The recoil ejection of NH from the surface of initially bare β-Si3N4(10-10), then modified (added HF: 0.8 per nm²) (kick along the outward normal to the group NH as a whole, which has 2 N-Si bonds to the surface and whose N lies 2.06 Å below the highest atom, 1.32 nm² cell at 0 K, one trajectory after a recoil of 9.198 eV) was studied in r²SCAN molecular dynamics, where its sum of the sphere-projected local magnetic moments on the NH at 91.62 fs equals 1.27 Bohr magnetons.